DFT results

1. 2H-AlN, Sc_Al-Ti_Al, charge -1, spin 1, about Cs symmetry, nucleus: Al with 4 N at 1.86 to 1.90 Å, 2.92 Å from the atom with the most spin, mean of 2 alike: PBEsol on HSE06 geometries quadrupole coupling eQVzz/h of ²⁷Al -2.29 MHz, net spin on the atom (in its Voronoi cell) 0.031 electrons